{"compound": "freestanding (100)-oriented antipolar Pbca ZrO2 thin film with a thickness of 6 cation layers", "system": "indexed on a 10.1 × 5.3 × 5.1 Å cell, with 2 HF taken up on each face per 27 Å² cell", "method": "r²SCAN+rVV10", "remark": "not checked against measurements", "⟨d_bond⟩ in cation layer 1 from the surface (both faces averaged) [Å]": 2.119, "⟨d_bond⟩ in cation layer 2 from the surface (both faces averaged) [Å]": 2.151, "⟨d_bond⟩ in cation layer 3 from the surface (both faces averaged) [Å]": 2.150}
{"compound": "freestanding Hf0.5Zr0.5O2 membrane with (011) faces and 8 cation layers, derived from the polar oIII polymorph (Pca2_1)", "system": "polar axis c, Hf and Zr in alternate planes, with 1 × (OH⁻ added on the positive face and H⁺ added on the negative face) per 37 Å² cell", "method": "r²SCAN+rVV10", "remark": "not checked against measurements", "mean bond length in cation plane 1 from the P+ surface [Å]": 2.083, "mean bond length in cation plane 2 from the P+ surface [Å]": 2.134, "mean bond length in cation plane 3 from the P+ surface [Å]": 2.143, "mean bond length in cation plane 4 from the P+ surface [Å]": 2.140, "mean bond length in cation plane 5 from the P+ surface [Å]": 2.139, "mean bond length in cation plane 6 from the P+ surface [Å]": 2.137}
{"compound": "freestanding HfO2 membrane with (-101) faces and 8 cation layers, derived from the monoclinic P21/c polymorph", "system": "1×2 cell, bare", "method": "r²SCAN+rVV10", "remark": "not checked against measurements", "⟨d_bond⟩ in cation layer 1 from the surface (both faces averaged) [Å]": 2.061, "⟨d_bond⟩ in cation layer 2 from the surface (both faces averaged) [Å]": 2.122, "⟨d_bond⟩ in cation layer 3 from the surface (both faces averaged) [Å]": 2.130, "⟨d_bond⟩ in cation layer 4 from the surface (both faces averaged) [Å]": 2.126}